Simulation summary

CuMgO4Sb [Imma] by r²SCAN -> mean atomic volume 11.7 Å3/atom